Q: What does DFT (r2SCAN) give for CuFeCrTe4 in P4122?
A: The ⟨V_Bader⟩(Cu) is 16.9 Å3, the ⟨V_Bader⟩(Fe) is 12.6 Å3, the ⟨V_Bader⟩(Cr) is 12.1 Å3 and the ⟨V_Bader⟩(Te) is 32.6 Å3.

Q: What does DFT (r2SCAN) give for AlAm3O6 in #36?
A: The ΔE_f is -3.24 eV per atom.

Task: estimate the DFT (r2SCAN) result for HfTi2Mo in Immm.
Answer: reflectance trough wavelength 390 nm and R_min at the reflectivity dip 51 %

Q: What does DFT (r2SCAN) give for Ti2NiB2 in P4/mbm?
A: The avg. Im ε_inter for λ from 800 to 2500 nm is 30.

Task: estimate the r2SCAN+U result for B4CuLi6O10 in #2.
Answer: number of electrons in occupied 3d states per Cu atom 9.2, copper 3d band centre (filled states only, valence band top at zero) -3.18 eV, number of electrons in occupied 2p states per B atom 1.1, boron 2p band centre (filled states only, valence band top at zero) -4.98 eV, number of electrons in occupied 2p states per O atom 5.1 and oxygen 2p band centre (filled states only, valence band top at zero) -3.24 eV

Q: What does r2SCAN+rVV10 give for CsPS4Zn in #11?
A: The m_h* (∥ b) is 0.82 m0, the effective mass of holes at 8° to the c-axis is 2.0 m0 and the hole mass 8° off the bc-plane normal is 3.6 m0.

Task: estimate the r2SCAN+U+rVV10 result for CsI6SbV in #149.
Answer: computed E_gap 2.35 eV

Task: estimate the DFT (r2SCAN) result for FeCo7 in R-3m.
Answer: d_NN(Co–Co) 2.42 Å and shortest Fe–Co bond length 2.42 Å

Task: estimate the DFT (r2SCAN) result for Cs3Rb2CeF9 in P-3m1.
Answer: electron DOS mass m_de 34 m0, effective conduction band density of states (300 K) 5.1e+21 per cm³, energy of the next conduction band above the lowest one 0.24 eV, valence-band density-of-states effective mass 39 m0, VB effective density of states at 300 K 6.2e+21 per cm³ and splitting of the top two valence bands 0.00 eV

Q: What does r2SCAN+rVV10 give for MnGeTe4 in P2/m?
A: The elastic stiffness C46 is -5.9 GPa.

Q: What does r2SCAN+rVV10 give for La2PSr in #160?
A: The number of electrons in occupied 5d states per La atom is 2.2, the mean energy of the filled lanthanum 5d states measured from the Fermi level is -1.76 eV, the number of electrons in occupied 4f states per La atom is 0.1, the mean energy of the filled lanthanum 4f states measured from the Fermi level is -1.95 eV, the number of electrons in occupied 3p states per P atom is 3.6 and the mean energy of the filled phosphorus 3p states measured from the Fermi level is -2.84 eV.

Q: What does r2SCAN+SOC give for ordered LiBa0.5Sr0.5H3 in #225?
A: The valence-band spin splitting Δ_v is 0.00 meV, the linear-in-k valence-band spin-splitting parameter is 0.00 eV Å, the conduction band spin-splitting energy is 0.00 meV and the spin-splitting coefficient α_CB is 0.00 eV Å.